DFT results

r2SCAN+rVV10 predicts that the (102) surface plane of Sr2MgGe2O7 [P-421m, tetragonal] has a surface energy of 1.22 J/m2.
r2SCAN meta-GGA predicts that the (310) surface plane of Hf4ZrC5 [I4/m, tetragonal] has a surface energy of 1.84 J/m2.
r2SCAN meta-GGA predicts that the (110) surface plane of CaSnGeO5 [P-1, triclinic] has a surface energy of 0.86 J/m2.
r2SCAN meta-GGA predicts that the (110) surface plane of PrAg2Si2 [I4/mmm, tetragonal] has a surface energy of 1.32 J/m2.
r2SCAN+rVV10 predicts that the (001) surface plane of stannite Cu2HgGeTe4 [I-42m, tetragonal] has a surface energy of 0.46 J/m2.
r2SCAN meta-GGA predicts that the (010) surface plane of Fe13Sn2 [P-1, triclinic] has a surface energy of 1.70 J/m2.
r2SCAN meta-GGA gives the (001) surface of Ti3Co5 [Cmmm] a surface energy of 2.35 J/m2.
r2SCAN meta-GGA predicts that the (010) surface of BaBS3 [P21/c] has a surface energy of 0.19 J/m2.
r2SCAN meta-GGA predicts that the (110) surface plane of NaAlTe2 [I4/mcm, tetragonal] (remark: may be polar) has a surface energy of 0.68 J/m2.
r2SCAN meta-GGA predicts that the (100) surface of InAlSb2 [P-4m2] has a surface energy of 0.54 J/m2.
r2SCAN meta-GGA gives the (112) surface of Y4TiN5 [I4/mmm] a surface energy of 1.11 J/m2.
r2SCAN+rVV10 predicts that the (011) surface plane of orthorhombic TeF6 has a surface energy of 0.12 J/m2.
r2SCAN meta-GGA predicts that the (010) surface plane of MgZn2Se3 [Cc, monoclinic] has a surface energy of 0.45 J/m2.
r2SCAN meta-GGA predicts that the (0001) surface plane of PrPdSb [P63/mmc, hexagonal] has a surface energy of 1.19 J/m2.
r2SCAN meta-GGA gives the (101) surface plane of CrAl7 [Cmmm, orthorhombic] a surface energy of 0.96 J/m2.
r2SCAN meta-GGA gives the (103) surface plane of Mg3ZnTe4 [I-42m, tetragonal] a surface energy of 0.46 J/m2.
r2SCAN meta-GGA predicts that the (110) surface plane of antiperovskite Y3AlC has a surface energy of 1.38 J/m2.
r2SCAN meta-GGA gives the (211) surface of Ca3ZnO [Pm-3m] a surface energy of 0.80 J/m2.
r2SCAN meta-GGA predicts that the (111) surface plane of TiWB [Cmcm, orthorhombic] has a surface energy of 3.12 J/m2.
r2SCAN meta-GGA gives the (001) surface plane of Ag2B2TeS3 [C2, monoclinic] a surface energy of 0.19 J/m2.
r2SCAN+rVV10 predicts that the (102) surface plane of AgCuZnSnTe4 [I-4, tetragonal] (remark: may be polar) has a surface energy of 0.49 J/m2.
r2SCAN meta-GGA gives the (311) surface plane of cubic GaMo4Se8 a surface energy of 0.58 J/m2.
r2SCAN meta-GGA gives the (102) surface plane of YCuSb2 [P4/nmm, tetragonal] a surface energy of 0.70 J/m2.
r2SCAN+rVV10 gives the (331) surface plane of half-Heusler TiPtSn (remark: may be polar) a surface energy of 2.13 J/m2.
r2SCAN meta-GGA gives the (116) surface plane of Pb3Cu6ZnFe2S12 [I-4, tetragonal] a surface energy of 0.34 J/m2.
r2SCAN meta-GGA predicts that the (11-22) surface plane of Er5HgTl3 [P63/mcm, hexagonal] has a surface energy of 1.09 J/m2.
r2SCAN meta-GGA gives the (0001) surface plane of CaZn2As2 [P-3m1, trigonal] a surface energy of 0.51 J/m2.
r2SCAN+rVV10 gives the (10-11) surface plane of KSnAs [P63mc, hexagonal] (remark: may be polar) a surface energy of 0.63 J/m2.
r2SCAN meta-GGA gives the (312) surface plane of Mo2Be [I4/mcm, tetragonal] a surface energy of 3.22 J/m2.
r2SCAN+rVV10 predicts that the (0001) surface plane of In4Se3S [P63mc, hexagonal] has a surface energy of 0.13 J/m2.
r2SCAN meta-GGA gives the (21-31) surface plane of Sr3MgSi8 [R32, rhombohedral] a surface energy of 0.68 J/m2.
r2SCAN meta-GGA gives the (211) surface plane of CaNdB12 [Fm-3m, cubic] a surface energy of 2.28 J/m2.